Simulation summary

DFT-HSE06 gives C$_{17}$H$_{14}$CuN$_{3}$S (space group P$\bar{1}$, no. 2) a calculated E$_{g}$^dir of 2.15 eV and a calculated fundamental gap including spin–orbit effects of 2.15 eV.
DFT-r2SCAN predicts that LaGeSi (space group Immm, no. 71) has a mean net atomic charge of La from Bader analysis of 1.45 e, a mean net atomic charge of Ge from Bader analysis of -0.86 e and a mean net atomic charge of Si from Bader analysis of -0.59 e.
DFT-r2SCAN predicts that YHfAu$_{6}$ (space group Pmm2, no. 25) has a ρλ along the worst axis of 21.0 ×10⁻¹⁶ Ω m².
r²SCAN+U predicts that K$_{2}$CuCoCl$_{6}$ (space group P$\bar{1}$, no. 2) has a potassium 3p occupation number per atom of 6.0, a barycentre of the filled part of the K 3p band referenced to the valence band edge E$_{v}$ of -11.67 eV, a copper 3d occupation number per atom of 9.4, a barycentre of the filled part of the Cu 3d band referenced to the valence band edge E$_{v}$ of -1.84 eV, a cobalt 3d occupation number per atom of 7.2 and a barycentre of the filled part of the Co 3d band referenced to the valence band edge E$_{v}$ of -3.11 eV.
DFT-r2SCAN predicts that Ca$_{3}$Pt$_{4}$Zn$_{4}$ (space group Immm, no. 71) has a shear modulus μ of 31.3 GPa, a Young's modulus of 84.6 GPa, a Poisson's coefficient ν of 0.35, a crystal density of 9.24 g/cm³, a bulk modulus under hydrostatic loading of 95.9 GPa and a universal anisotropy index A^U of 0.46.
r²SCAN shifted to the HSE06 gap predicts that Li$_{2}$S$_{2}$ (space group P4$_{2}$/mnm, no. 136) has a lowest photon energy with direct absorption coefficient α$_{dir}$ ≥ 1 μm⁻¹ of 3.45 eV, a calculated E$_{onset}$ − E$_{g}$ of 0.61 eV, a lowest photon energy with direct absorption coefficient α$_{dir}$ ≥ 10 μm⁻¹ of 4.26 eV, a direct optical absorption coefficient α at λ = 589 nm of 0.00 per μm and a η$_{max}$ of an ideal 0.5 μm thick solar cell (direct transitions only) of 1.2 %.
DFT-r2SCAN predicts that Ba$_{2}$Au$_{4}$Sn$_{3}$Ge (space group P$\bar{4}$m2, no. 115) has a crystal density of 9.69 g/cm³.
DFT-r2SCAN predicts that Cu$_{7}$P (space group Fm$\bar{3}$m, no. 225) has a shortest Cu–Cu distance of 2.54 Å and a Cu–P nearest-neighbor distance of 2.54 Å.